DFT results

DFT (PBE) run on TiRuNiGa (space group P4mm), (110) surface, 6.5 Å film finished: density of electronic states g(E) within roughly 0.2 eV on either side of the Fermi level = 0.493 states/eV per atom
MACE-MPA-0 (machine-learned potential) run on GeSc₂Te₃S (space group No. 44) finished: Γ-point frequency of the computational cell's topmost phonon branch = 286.8 cm-1
PET-OMat-S (machine-learned potential) run on Li₄Cl₃Br(010) slab (space group No. 12), 5.5 Å film finished: specific surface energy = 0.3 J/m2
DFT (r2SCAN) run on LaAsTe(010) slab (space group No. 62), 6.2 Å film finished: specific surface energy = 1.0 J/m2
DFT (PBE) run on HfZrGe₂O₈ (space group No. 82), Zr_Ge⁰ defect (site 2 of 2), 24-atom cell finished: average outward relaxation of the first-neighbor shell around the defect = 0.183 Å, maximum displacement of a host atom from its unrelaxed position = 0.188 Å
DFT (PBEsol) run on Li₂AuAlAs₂(112̄0) slab (space group No. 160), 6.4 Å film finished: specific surface energy = 0.5 J/m2
DFT (PBE) run on ilmenite-type ZnSnO₃(0001) slab, 14.3 Å film finished: specific surface energy = 0.3 J/m2
SevenNet-0+D3(BJ) (machine-learned potential) run on Rb₂AlGaO₄ (space group No. 119) finished: mean atomic volume = 17 Å³ per atom